Computed values

SiO2 layer on Si(001), Si dangling bond (backed by three Si, a centre of the Pb family) near the interface, 0.9 Å into the Si from interface 1, total charge +1, reaction: Si-H + H in a bond of the channel → bare Si + H2 / r2SCAN + harmonic transition-state theory (remark: one path at one site in one model; the H2 is bound to the site; may include a change elsewhere in the stack; only H's modes are counted; no tunnelling; the same calculation in HSE06 missed its lab check) / kinetic isotope effect on the forward rate, hydrogen over deuterium (at 125 °C) 3.2 / kinetic isotope effect on the forward rate, hydrogen over deuterium (at 400 °C) 2.0 / kinetic isotope effect on the reverse rate, hydrogen over deuterium (at 125 °C) 4.1 / kinetic isotope effect on the reverse rate, hydrogen over deuterium (at 400 °C) 2.6
Si dangling bond with mixed back-bonding (two C, one N) near nitrided-SiO₂-covered 4H-SiC(11-20), 0.6 Å into the 4H-SiC from interface 1, total charge 0, reaction: Si-H → H in one of that atom's back bonds / r2SCAN + harmonic transition-state theory (remark: one path at one site in one model; the bonds that change differ from those named; only H's modes are counted; no tunnelling; the same calculation in HSE06 missed its lab check) / kinetic isotope effect on the forward rate, hydrogen over deuterium (at 125 °C) 1.8 / kinetic isotope effect on the forward rate, hydrogen over deuterium (at 400 °C) 1.6 / kinetic isotope effect on the reverse rate, hydrogen over deuterium (at 125 °C) 2.4 / kinetic isotope effect on the reverse rate, hydrogen over deuterium (at 400 °C) 1.9
regular Hf-O bond near the interface of amorphous HfO2 on monolayer WSe2, 2.4 Å into the amorphous HfO2 from interface 1, total charge 0, reaction: Hf-O + H2O → Hf-OH + H-O / r2SCAN+rVV10 + harmonic transition-state theory (remark: one path at one site in one model; only H's modes are counted, with one too many at the saddle; no tunnelling; not checked against measurements) / kinetic isotope effect on the forward rate, hydrogen over deuterium (at 125 °C) 2.0 / kinetic isotope effect on the forward rate, hydrogen over deuterium (at 400 °C) 1.5
an O vacancy near the interface of amorphous HfO2 on amorphous In3GaZn2O8, 6.0 Å into the amorphous HfO2 from interface 2, total charge +1, reaction: H in the O vacancy → the vacancy + H on a nearby anion / r2SCAN + harmonic transition-state theory (remark: one path at one site in one model; may include a change elsewhere in the stack; a lower spin state wasn't relaxed; only H's modes are counted; no tunnelling; not checked against measurements) / kinetic isotope effect on the forward rate, hydrogen over deuterium (at 125 °C) 1.6 / kinetic isotope effect on the forward rate, hydrogen over deuterium (at 400 °C) 1.5
a Ge dangling bond (backed by three Ge) near the interface of GeO2 on Ge(001), 0.9 Å into the Ge from interface 1, total charge 0, reaction: Ge-H + H′2 → Ge-H′ + HH′ / r2SCAN + harmonic transition-state theory (remark: one path at one site in one model; only H's modes are counted; no tunnelling; not checked against measurements) / kinetic isotope effect on the forward rate, hydrogen over deuterium (at 125 °C) 3.2 / kinetic isotope effect on the forward rate, hydrogen over deuterium (at 400 °C) 2.5 / kinetic isotope effect on the reverse rate, hydrogen over deuterium (at 125 °C) 2.9 / kinetic isotope effect on the reverse rate, hydrogen over deuterium (at 400 °C) 2.4
silicon dangling bond with two Si neighbors and one O neighbor, near the interface of a HfO2/SiO2 bilayer on Si(001), 0.6 Å into the Si from interface 1, the upper (001) face of Si against SiO2, total charge 0, reaction: Si• + H2 → Si-H + H / r2SCAN + harmonic transition-state theory (remark: one path at one site in one model; the released atom ends up bonded, not free; only H's modes are counted; no tunnelling; the same calculation in HSE06 missed its lab check) / kinetic isotope effect on the forward rate, hydrogen over deuterium (at 125 °C) 5.2 / kinetic isotope effect on the forward rate, hydrogen over deuterium (at 400 °C) 3.0 / kinetic isotope effect on the reverse rate, hydrogen over deuterium (at 125 °C) 3.6 / kinetic isotope effect on the reverse rate, hydrogen over deuterium (at 400 °C) 2.2
Si dangling bond (backed by one Ge, one O and one Si) near the interface of HfO2/SiO2 on Si0.75Ge0.25(001) strained to Si, 0.6 Å into the Si0.75Ge0.25 from interface 1, the upper (001) face of Si0.75Ge0.25 against SiO2, total charge 0, reaction: Si-H + H2O → Si-OH + H2 / r2SCAN + harmonic transition-state theory (remark: one path at one site in one model; only H's modes are counted, with one too many at the saddle; no tunnelling; not checked against measurements) / kinetic isotope effect on the forward rate, hydrogen over deuterium (at 125 °C) 1.1 / kinetic isotope effect on the forward rate, hydrogen over deuterium (at 400 °C) 1.1
V_O defect in the interface region of a-HfO2 on a-InGa3Zn2O8, 1.7 Å into the amorphous InGa3Zn2O8 from interface 2, total charge +2, reaction: H in the O vacancy + H on a nearby anion → the vacancy + H2 / r2SCAN + harmonic transition-state theory (remark: one path at one site in one model; only H's modes are counted; no tunnelling; not checked against measurements) / kinetic isotope effect on the forward rate, hydrogen over deuterium (at 125 °C) 3.6 / kinetic isotope effect on the forward rate, hydrogen over deuterium (at 400 °C) 2.3 / kinetic isotope effect on the reverse rate, hydrogen over deuterium (at 125 °C) 2.6 / kinetic isotope effect on the reverse rate, hydrogen over deuterium (at 400 °C) 2.2
a Si dangling bond (backed by three Si) near the interface of SiO2 on Si0.75Ge0.25(001) strained to Si, 0.8 Å into the Si0.75Ge0.25 from interface 2, total charge 0, reaction: Si-H + HF → Si-F + H2 / r2SCAN + harmonic transition-state theory (remark: one path at one site in one model; only H's modes are counted; no tunnelling; not checked against measurements) / kinetic isotope effect on the forward rate, hydrogen over deuterium (at 125 °C) 3.3 / kinetic isotope effect on the forward rate, hydrogen over deuterium (at 400 °C) 2.3 / kinetic isotope effect on the reverse rate, hydrogen over deuterium (at 125 °C) 2.2 / kinetic isotope effect on the reverse rate, hydrogen over deuterium (at 400 °C) 2.0
N vacancy near the interface of Si3N4 on the polar faces of GaN, 3.4 Å into the amorphous Si3N4 from interface 1, the Ga face, (0001), of GaN against Si3N4, total charge +1, reaction: the N vacancy + H2 → 2 H on its cations / r2SCAN + harmonic transition-state theory (remark: one path at one site in one model; only H's modes are counted; no tunnelling; not checked against measurements) / kinetic isotope effect on the forward rate, hydrogen over deuterium (at 125 °C) 1.7 / kinetic isotope effect on the forward rate, hydrogen over deuterium (at 400 °C) 1.8 / kinetic isotope effect on the reverse rate, hydrogen over deuterium (at 125 °C) 1.7 / kinetic isotope effect on the reverse rate, hydrogen over deuterium (at 400 °C) 1.5
an O vacancy near the interface of amorphous SiO2 on amorphous InGaZnO4, 5.9 Å into the amorphous SiO2 from interface 2, total charge +1, reaction: Si-H-Si → Si-Si + H on a nearby anion / r2SCAN + harmonic transition-state theory (remark: one path at one site in one model; only H's modes are counted; no tunnelling; not checked against measurements) / kinetic isotope effect on the forward rate, hydrogen over deuterium (at 125 °C) 2.3 / kinetic isotope effect on the forward rate, hydrogen over deuterium (at 400 °C) 1.8 / kinetic isotope effect on the reverse rate, hydrogen over deuterium (at 125 °C) 4.3 / kinetic isotope effect on the reverse rate, hydrogen over deuterium (at 400 °C) 2.5
a regular Al-O bond near the interface of Al2O3 on As-terminated In0.5Ga0.5As(001), 1.0 Å into the amorphous Al2O3 from interface 1, the upper As-terminated (001) face of In0.5Ga0.5As against Al2O3, total charge 0, reaction: Al-O + H2O → Al-OH + H-O / r2SCAN + harmonic transition-state theory (remark: one path at one site in one model; the bonds that change differ from those named; the reactants have a lower arrangement; only H's modes are counted; no tunnelling; not checked against measurements) / kinetic isotope effect on the forward rate, hydrogen over deuterium (at 125 °C) 3.4 / kinetic isotope effect on the forward rate, hydrogen over deuterium (at 400 °C) 2.3
regular network O atom close to the interface of amorphous Al2O3 on amorphous In3GaZn2O8, 2.1 Å into the amorphous Al2O3 from interface 2, total charge +1, reaction: O-H → H on another O, sought towards the channel's middle / r2SCAN + harmonic transition-state theory (remark: one path at one site in one model; only H's modes are counted; no tunnelling; not checked against measurements) / kinetic isotope effect on the forward rate, hydrogen over deuterium (at 125 °C) 3.0 / kinetic isotope effect on the forward rate, hydrogen over deuterium (at 400 °C) 2.0
regular Zn-O bond near the a-Al2O3/a-InGaZn4O7 interface, 0.2 Å into the amorphous Al2O3 from interface 1, total charge 0, reaction: Zn-O + H2 → Zn-H + H-O / r2SCAN + harmonic transition-state theory (remark: one path at one site in one model; only H's modes are counted, with one too many at the saddle; no tunnelling; not checked against measurements) / kinetic isotope effect on the forward rate, hydrogen over deuterium (at 125 °C) 0.9 / kinetic isotope effect on the forward rate, hydrogen over deuterium (at 400 °C) 1.1 / kinetic isotope effect on the reverse rate, hydrogen over deuterium (at 125 °C) 1.2 / kinetic isotope effect on the reverse rate, hydrogen over deuterium (at 400 °C) 1.1
dangling bond on an N atom bonded to two Si, near Si3N4/polar-Al0.25Ga0.75N interfaces, 2.7 Å into the amorphous Si3N4 from interface 1, the metal face, (0001), of Al0.25Ga0.75N against Si3N4, total charge 0, reaction: N• + H2 → N-H + H / r2SCAN + harmonic transition-state theory (remark: one path at one site in one model; the released atom ends up bonded, not free; only H's modes are counted; no tunnelling; not checked against measurements) / kinetic isotope effect on the forward rate, hydrogen over deuterium (at 125 °C) 1.6 / kinetic isotope effect on the forward rate, hydrogen over deuterium (at 400 °C) 1.6 / kinetic isotope effect on the reverse rate, hydrogen over deuterium (at 125 °C) 2.5 / kinetic isotope effect on the reverse rate, hydrogen over deuterium (at 400 °C) 1.9
regular network O atom close to the interface of amorphous Al2O3 on amorphous InGa3Zn2O8, 6.3 Å into the amorphous InGa3Zn2O8 from interface 1, total charge +1, reaction: O-H → H on another O, sought towards the channel's middle / r2SCAN + harmonic transition-state theory (remark: one path at one site in one model; only H's modes are counted; no tunnelling; not checked against measurements) / kinetic isotope effect on the forward rate, hydrogen over deuterium (at 125 °C) 3.5 / kinetic isotope effect on the forward rate, hydrogen over deuterium (at 400 °C) 2.3 / kinetic isotope effect on the reverse rate, hydrogen over deuterium (at 125 °C) 3.4 / kinetic isotope effect on the reverse rate, hydrogen over deuterium (at 400 °C) 2.3